Simulation summary

Compound	Space group	Case	Functional	Remark	Specific surface energy [J/m2]
CuNiGeO4	Imma	(001) surface	r2SCAN+U	-	1.21
Al5 B3 C6	Cm, No. 8	(20-1)-oriented surface	r2SCAN	may be polar	1.34
Al8 Mn4 Th1	I4/mmm, No. 139	(111)-oriented surface	r2SCAN	-	1.53
LiSrCuGeSe4	I-4	(101) surface	r2SCAN+rVV10	-	0.60
K14 O16 P4 Se2 Te1	P1, No. 1	(11-1)-oriented surface	r2SCAN	may be polar	0.40
Fe2 P1	P-62m, No. 189	(20-21)-oriented surface	r2SCAN	-	1.55
Al2 S3	I-42d, No. 122	(101)-oriented surface	r2SCAN	may be polar	0.33
Co2 In1 Zr2	P4/mbm, No. 127	(310)-oriented surface	r2SCAN	-	1.82
Bi1 F7 Ga2 O1	Imm2, No. 44	(101)-oriented surface	r2SCAN	-	0.47
Al2 O4 Pb1	Ama2, No. 40	(110)-oriented surface	r2SCAN	-	1.27
Cr1 Ge1 Ti1	Pnma, No. 62	(112)-oriented surface	r2SCAN	-	1.83
CsK2As	Fm-3m	(100) surface	r2SCAN+rVV10	may be polar	0.56
InSn3Sb	Imma	(010) surface	r2SCAN+rVV10	-	0.58
ScV2Pd4Sb4	I-42m	(001) surface	r2SCAN	-	1.14
Al4 Be15 O21	P31m, No. 157	(11-20)-oriented surface	r2SCAN	-	1.53
BaSbAs2	C2/m	(111) surface	r2SCAN+rVV10	-	0.60
NbMn2	I4/mmm	(211) surface	r2SCAN+rVV10	-	2.52
As2 Bi1 Ge1 In3 Sn1	R3m, No. 160	(0001)-oriented surface	r2SCAN	-	0.55
As4 Cr1 V3 Zr4	P21/m, No. 11	(101)-oriented surface	r2SCAN	-	1.88
Cl6 Hg1 Re1	R3, No. 146	(0001)-oriented surface	r2SCAN+rVV10	-	0.11
CaC2	C2/m	(10-1) surface	r2SCAN	-	0.73
H1 O2 Ru1	Pmn21, No. 31	(110)-oriented surface	r2SCAN	perhaps lowered by a distortion	1.13
Be4 Ga2 Ge3 N10 Si1	C2, No. 5	(041)-oriented surface	r2SCAN	may be polar	3.30
Ca2NiSi3	Fmmm	(010) surface, no spin	r2SCAN	-	1.25